crystal  space group  system  functional  remark  result
YSeO$_{3}$F  P2$_{1}$/m  +0.75% uniaxial deformation along [100]  SCAN0  -  calculated E$_{g}$ 6.40 eV
silver zinc tin sulfide  I$\bar{4}$  under an applied pressure of 8 GPa  DFT-HSE06  without LO-TO splitting  maximum zone-center phonon frequency (no LO-TO splitting) 393 cm^-1